First-principles data

At the r2SCAN+rVV10 with HSE06 band edges level, Fd-3m Si(111) on I41/a NbO2(101) shows a valence band offset ΔE$_v$ (positive if lower in the substrate) of 0.554 eV and a conduction band offset ΔE$_c$ (positive if lower in the substrate) of 0.153 eV.
At the r2SCAN+rVV10 with HSE06 band edges level, a β-W(100)/B(01-12) Schottky contact (remark: this method failed a lab check: a barrier's change between two metals on one substrate) shows a φ$_{Bn}$ of 1.03 eV and a φ$_{Bp}$ of 1.02 eV.
According to r2SCAN+rVV10, Ag(001)/SrO-terminated SrTiO$_3$(001) has an equilibrium interface separation d$_{eq}$ of 2.65 angstrom.
According to r2SCAN+rVV10, FeAl$_6$(001) grown on LiH(100) has a smallest cross-interface atomic separation of 1.74 angstrom and an interface dipole of 1.66 eV.
At the HSE06+SOC level, the Cd$_{0.8125}$Zn$_{0.1875}$Se/Zn$_{0.375}$Cd$_{0.25}$Mg$_{0.375}$S$_{0.0625}$Se$_{0.8125}$Te$_{0.125}$ interface on a (001) InP substrate shows a conduction band offset ΔE$_c$ (positive if lower in the first layer) of 0.616 eV, a valence band offset ΔE$_v$ (positive if lower in the second layer) of 0.0340 eV, a calculated energy gap of the first layer of 1.46 eV and a calculated energy gap of the second layer of 2.11 eV.
According to r2SCAN+rVV10 with HSE06 band edges, Si(110) with a rhombohedral CuAlO$_2$(01-12) overlayer has a valence band offset ΔE$_v$ (positive if lower in the substrate) of -0.952 eV and a conduction band offset ΔE$_c$ (positive if lower in the substrate) of 1.43 eV.
At the r2SCAN+rVV10 with HSE06 band edges level, Si$_3$Ge(110) [diamond structure (100)] with a MgSe(100) overlayer shows a valence band offset ΔE$_v$ (positive if lower in the substrate) of -1.55 eV and a conduction band offset ΔE$_c$ (positive if lower in the substrate) of 0.158 eV.
According to r2SCAN+rVV10, Mo(110) grown on TaRu(101) has an interface separation energy of 5.83 J/m^2, a smallest cross-interface atomic separation of 2.72 angstrom and a work function difference (film minus the substrate) of 0.0118 eV.
According to r2SCAN with hybrid band edges, a 4H-SiC channel with an amorphous Ca$_{0.5}$Ta$_{0.5}$O$_{1.5}$N$_{0.17}$ dielectric (remark: a learned potential made the glass; this method failed a lab check: barrier for electrons) has a conduction band offset ΔE$_c$ (positive if lower in the semiconductor) of 0.220 eV.
According to r2SCAN+rVV10, LaSe(100) grown on cubic TaN(100) has an interface separation energy of 1.25 J/m^2, a smallest cross-interface atomic separation of 2.54 angstrom and a work function difference (film minus the substrate) of -0.776 eV.
At the r2SCAN+rVV10 with HSE06 band edges level, SrO(100) with a cubic GeTe(100) overlayer shows a valence band offset ΔE$_v$ (positive if lower in the substrate) of 2.61 eV and a conduction band offset ΔE$_c$ (positive if lower in the substrate) of -1.88 eV.
According to HSE06+SOC, InAs/InAs0.8125Sb0.1875 on GaSb(001) has a conduction band offset ΔE$_c$ (positive if lower in the first layer) of 0.0588 eV, a valence band offset ΔE$_v$ (positive if lower in the second layer) of -0.211 eV, a calculated energy gap of the first layer of 0.263 eV and a calculated energy gap of the second layer of 0.111 eV.
According to HSE06+SOC, the InAs/InP0.3125As0.6875 interface on a (001) InP0.3125As0.6875 substrate has a conduction band offset ΔE$_c$ (positive if lower in the first layer) of 0.141 eV, a valence band offset ΔE$_v$ (positive if lower in the second layer) of 0.153 eV, a calculated energy gap of the first layer of 0.310 eV and a calculated energy gap of the second layer of 0.605 eV.
According to r2SCAN+rVV10, P63/mmc NbSe2(0001) on P-3m1 Ge2Sb2Te5(0001) has a smallest cross-interface atomic separation of 3.43 angstrom and an interface dipole of 1.01 eV.
At the r2SCAN+rVV10 with HSE06 band edges level, FeS$_2$(100) with a Lu$_2$WO$_6$(100) overlayer shows a valence band offset ΔE$_v$ (positive if lower in the substrate) of -1.65 eV and a conduction band offset ΔE$_c$ (positive if lower in the substrate) of 0.852 eV.
At the r2SCAN+rVV10 level, NbAu$_2$(11-20) grown on Co$_2$MnSn(100) shows an interface separation energy of 3.84 J/m^2, a smallest cross-interface atomic separation of 2.34 angstrom and a work function difference (film minus the substrate) of 0.651 eV.
According to r2SCAN+rVV10 with HSE06 band edges, Cu$_2$HgSiTe$_4$(001) with a ScNiSb(100) overlayer has a valence band offset ΔE$_v$ (positive if lower in the substrate) of 0.682 eV and a conduction band offset ΔE$_c$ (positive if lower in the substrate) of 0.348 eV.
At the r2SCAN+rVV10 with HSE06 band edges level, V$_2$Se$_9$(110) with a MgGeP$_2$(001) overlayer shows a valence band offset ΔE$_v$ (positive if lower in the substrate) of -0.346 eV and a conduction band offset ΔE$_c$ (positive if lower in the substrate) of 0.206 eV.
According to r2SCAN+rVV10 with HSE06 band edges, SnO$_2$(100) with a PrN(100) overlayer (remark: 4f levels left out) has a valence band offset ΔE$_v$ (positive if lower in the substrate) of 3.51 eV and a conduction band offset ΔE$_c$ (positive if lower in the substrate) of 1.07 eV.
According to r2SCAN+rVV10, TiAl(101) grown on Zn$_2$SiO$_4$(21-31) (remark: this method failed a lab check: work of separation) has an interface separation energy of 2.33 J/m^2.
Experiment gives Ni2Si on SiC (4H) a Schottky barrier for electrons of 1.5 eV (effective barrier of inhomogeneous contact, area-corrected Richardson plot, I-V-T Richardson plot) and a Schottky barrier for holes of 0.75 eV (Al-implanted p-type, 1e20 cm-3, annealed ohmic contact, thermionic field emission analysis, contact resistivity vs temperature). At the r2SCAN+rVV10 with HSE06 band edges level, a Ni$_2$Si(001)/SiC(110) [F-43m] Schottky contact (remark: this method failed a lab check: a barrier's change between two metals on one substrate) shows a φ$_{Bn}$ of 0.762 eV and a φ$_{Bp}$ of 1.46 eV.
According to r2SCAN+rVV10, rhombohedral Al$_2$O$_3$(0001) grown on SrCaSi(001) has an interface separation energy of 2.05 J/m^2, a smallest cross-interface atomic separation of 2.34 angstrom and an interface dipole of -0.910 eV.
According to r2SCAN+rVV10, two-layer LiReO$_2$F$_4$ (remark: this method failed a lab check: normal stiffness) has an out-of-plane interlayer force constant per unit area of 69.2 GPa/nm.
According to HSE06 with r2SCAN's spin-orbit shift, the 2D heterostructure phosphorene/ZrSeS has a calculated energy gap of the bottom layer of 1.38 eV and a calculated energy gap of the top layer of 1.55 eV.